La2Ni4PdSb3 in P-4m2; r2SCAN meta-GGA; V$_{zz}$(La): -0.46 ×10²¹ V/m²; quadrupole asymmetry parameter for lanthanum: 0.52; unsigned quadrupole coupling constant (QCC) of La: 2.27 MHz; maximum lanthanum nuclear quadrupole resonance (NQR) frequency: 0.472 MHz; V$_{zz}$(Pd): 5.42 ×10²¹ V/m²; quadrupole asymmetry parameter for palladium: 0.00
Ta$_2$Ru$_3$Zn in P4/mmm, tetragonal; r2SCAN meta-GGA; V$_{zz}$(Ta): 9.31 ×10²¹ V/m²; quadrupole asymmetry parameter for tantalum: 0.00; unsigned quadrupole coupling constant (QCC) of Ta: 713 MHz; maximum tantalum nuclear quadrupole resonance (NQR) frequency: 153 MHz; V$_{zz}$(Zn): -1.83 ×10²¹ V/m²; quadrupole asymmetry parameter for zinc: 0.00